DFT results

TaNbAl6 (P4/mmm) was studied in PET-OMat-S (machine-learned potential), where its lowest ω$_{opt}$(Γ) (< 0 if imaginary) equals -164.8 cm-1.
D022 Al$_{3}$Ta (I4/mmm) (biaxial ε$_{∥}$ = +2%, (001) plane) was studied in r2SCAN meta-GGA, where its lowest ω$_{opt}$(Γ) (< 0 if imaginary) equals 160.3 cm-1.
Al$_{3}$Pt$_{4}$W (P4/mmm) was studied in PET-OMat-S (machine-learned potential), where its lowest ω$_{opt}$(Γ) (< 0 if imaginary) equals 36.90 cm-1.
Within BEEF-vdW, Mo$_{3}$S$_{3}$Se$_{2}$Te (P3m1) (under uniaxial strain of +1.6% in the [1$\bar{1}$00] direction, other dimensions fixed) is found to have a lowest ω$_{opt}$(Γ) (< 0 if imaginary) of 10.24 cm-1.